Calculated properties

| Crystal | Case | Functional | Remark | log10 of the uptake rate on TiN(100) over that on Si3N4 at 150 °C | log10 of the uptake rate on TiN(100) over that on Si3N4 at 250 °C | log10 of the uptake rate on TiN(100) over that on Si3N4 at 350 °C |
|---|---|---|---|---|---|---|
| bare TiN(100) compared with a-Si3N4 terminated by 4.3 NH2 and 4.3 NH groups per nm² | initial uptake of bis(acetylacetonato)dicarbonylruthenium with no inhibitor, precursor partial pressure 10 Pa | transition-state theory on rev-vdW-DF2//r²SCAN+rVV10 (no better than guessing on published processes) | this method missed its lab check on sticking probabilities; first steps on ideal surfaces, not a film's selectivity; one patch of a glass that a learned potential made; the slab has a lower form; this approach missed its lab check on selectivity; uptake on Si3N4 may be too low; uptake on TiN(100) may be too high | 13.9 | 12.5 | 11.6 |